Calculated properties

crystal  space group  system  method  remark  result
BaSrSnTiO6  Pmmm  +0.5% uniaxial strain along [001]  GGA-PBEsol  -  hole conductivity effective mass (directional harmonic mean) 1.070 m0; E_strained − E_unstrained 0.225 meV per atom; longitudinal stress in uniaxial tension (+) or compression (−) 1.296 GPa
CaZn3O4  I-42m  -  GGA-PBEsol  -  hole conductivity effective mass (directional harmonic mean) 1.062 m0
BaSrZr2O6  P4/mmm  at p = 12 GPa  GGA-PBE  doubtful  hole conductivity effective mass (directional harmonic mean) 1.129 m0
ordered W0.5Mo0.5S2  P-6m2  -2.4% (0001) biaxial strain  PBEsol+SOC  -  hole conductivity effective mass (directional harmonic mean) 0.794 m0
ordered InSe0.5S0.5  P-6m2  -  LDA  doubtful: the gap is so narrow that the bands may be inverted  hole conductivity effective mass (directional harmonic mean) 0.106 m0
sillimanite (Al2SiO5)  Pnma  -  GGA-PBEsol  -  hole conductivity effective mass (directional harmonic mean) 2.457 m0
YScN2  P4/mmm  -  r²SCAN  -  hole conductivity effective mass (directional harmonic mean) 0.359 m0
rutile NiF2  P42/mnm  -0.8% biaxial strain in the (001) plane  GGA-PBE  doubtful  hole conductivity effective mass (directional harmonic mean) 5.620 m0